Simulation summary

compound, case, method, remark, result
amorphous In-Ga-Zn oxide (In:Ga:Zn = 4:1:1), "In atom (with a share of the trapped electrons; neighbours O at 2.13, 2.15 and 2.23 Å; nearest metal In at 2.89 Å; 2.62 Å from the defect) at interstitial H (charge -1; as a hydroxyl; nearest metals In at 2.6 Å, In at 2.7 Å, In at 2.7 Å, In at 2.7 Å and In at 2.7 Å)", HSE06 on r²SCAN geometries, "such values missed their lab check, which had only other elements; a learned potential made the glass; the structure isn't a minimum in HSE06; it may ionize in a larger cell; metals trap two of the electrons, and in HSE06 such forms are almost never as stable as charge +1", indium-115 quadrupolar coupling C_Q -201 MHz; electric-field-gradient (EFG) asymmetry η 0.69
"In-Ga-Zn oxide (amorphous, 1:4:1 metal atomic ratio)", "In atom (bonded to 5 O; 3.79 Å from the defect) at interstitial H (charge +1; as a hydroxyl; nearest metals Ga at 2.3 Å, Ga at 2.4 Å, Ga at 2.7 Å, Ga at 3.0 Å and Ga at 3.0 Å)", LAK on r²SCAN geometries, "such values missed their lab check, which had only other elements; a learned potential made the glass", indium-115 quadrupolar coupling C_Q 116 MHz
"In-Ga-Zn oxide (amorphous, 2:1:3 metal atomic ratio)", "In atom (bonded to 5 O; 2.94 Å from the defect) at interstitial H (charge -1; as H on metal; nearest metals In at 1.9 Å, In at 2.5 Å, In at 2.5 Å, Zn at 2.5 Å and Ga at 2.7 Å)", LAK on r²SCAN geometries, "such values missed their lab check, which had only other elements; a learned potential made the glass; usually not the lowest form at this charge", indium-115 quadrupolar coupling C_Q 396 MHz
"In-Ga-Zn oxide (amorphous, 3:2:1 metal atomic ratio)", "In atom (bonded to 5 O; 3.95 Å from the defect) at an O vacancy with one H 6.8 Å away (charge +1; as H on metal; the missing O was bonded to 2 In, 1 Ga and 1 Zn; the metals nearest to the vacant site are Zn at 1.9 Å, In at 1.9 Å, Ga at 2.3 Å, In at 2.5 Å and In at 3.4 Å)", HSE06 on r²SCAN geometries, "such values missed their lab check, which had only other elements; a learned potential made the glass; includes a lasting rearrangement of the glass", indium-115 quadrupolar coupling C_Q -167 MHz
non-crystalline In-Zn oxide of metal composition In:Zn = 2:1, "In atom (bonded to 6 O at 2.10 to 2.31 Å), quenched, defect-free, sample ID 5", LAK on r²SCAN geometries, "such values missed their lab check, which had only other elements; a learned potential made the glass", indium-115 quadrupolar coupling C_Q 142 MHz
non-crystalline In-Zn oxide of metal composition In:Zn = 5:1, "In atom (bonded to 5 O at 2.07 to 2.15 Å) (the lower in coupling of 2 such), quenched, defect-free, sample ID 4", LAK on r²SCAN geometries, "such values missed their lab check, which had only other elements; a learned potential made the glass", indium-115 quadrupolar coupling C_Q -101 MHz
amorphous In-Ga-Zn oxide (In:Ga:Zn = 1:2:1), "In atom (bonded to 5 O at 2.05 to 2.28 Å), defect-free, quenched sample 7", LAK on r²SCAN geometries, "such values missed their lab check, which had only other elements; a learned potential made the glass", indium-115 quadrupolar coupling C_Q -83 MHz
amorphous In-Ga-Zn oxide (In:Ga:Zn = 10:1:1), "In atom (bonded to 5 O; 3.35 Å from the defect) at interstitial H (charge -1; as a hydroxyl; nearest metals Zn at 2.5 Å, In at 2.6 Å, In at 2.8 Å, In at 2.9 Å and In at 3.3 Å)", LAK on r²SCAN geometries, "such values missed their lab check, which had only other elements; a learned potential made the glass; it may ionize in a larger cell; metals trap two of the electrons, and in HSE06 such forms are almost never as stable as charge +1", indium-115 quadrupolar coupling C_Q 264 MHz
amorphous In2O3, "In atom (bonded to 5 O; 3.58 Å from the defect) at interstitial H (charge -1; as H on metal; nearest metals In at 1.9 Å, In at 2.8 Å, In at 2.8 Å, In at 3.1 Å and In at 3.5 Å)", HSE06 on r²SCAN geometries, "such values missed their lab check, which had only other elements; a learned potential made the glass; usually not the lowest form at this charge", indium-115 quadrupolar coupling C_Q 296 MHz
amorphous In-Ga-Zn oxide (In:Ga:Zn = 3:1:2), "In atom (with a share of the trapped electrons; neighbours O at 2.17, 2.26, 2.30 and 2.36 Å; nearest metal Zn at 2.75 Å; 2.96 Å from the defect) at interstitial H (charge -1; as a hydroxyl; nearest metals In at 2.5 Å, In at 2.6 Å, Zn at 2.6 Å, Zn at 2.7 Å and Zn at 2.7 Å)", HSE06 on r²SCAN geometries, "such values missed their lab check, which had only other elements; a learned potential made the glass; metals trap two of the electrons, and in HSE06 such forms are almost never as stable as charge +1; includes a lasting rearrangement of the glass", indium-115 quadrupolar coupling C_Q -256 MHz; electric-field-gradient (EFG) asymmetry η 0.81
non-crystalline In-Ga oxide of metal composition In:Ga = 1:2, "In atom (bonded to 5 O; 3.82 Å from the defect) at an O vacancy holding one H (charge +1; as H on metal; the missing O was bonded to 3 In and 1 Ga; nearest metals Ga at 1.9 Å, In at 2.1 Å, In at 2.3 Å, In at 2.7 Å and In at 3.6 Å)", HSE06 on r²SCAN geometries, "such values missed their lab check, which had only other elements; a learned potential made the glass", indium-115 quadrupolar coupling C_Q -67 MHz
amorphous In-Ga oxide (In:Ga = 2:1), "In atom (with a share of the trapped electrons; neighbours O at 2.12, 2.25, 2.27 and 2.29 Å; nearest metal Ga at 2.75 Å; 1.97 Å from the defect) at an O vacancy holding one H (charge -1; as H on metal; the missing O was bonded to 2 In and 1 Ga; nearest metals Ga at 1.5 Å, In at 2.0 Å, In at 2.6 Å, In at 3.2 Å and Ga at 3.2 Å)", LAK on r²SCAN geometries, "such values missed their lab check, which had only other elements; a learned potential made the glass; it may ionize in a larger cell; metals trap two of the electrons, and in HSE06 such forms are almost never as stable as charge +1", indium-115 quadrupolar coupling C_Q -139 MHz; electric-field-gradient (EFG) asymmetry η 0.31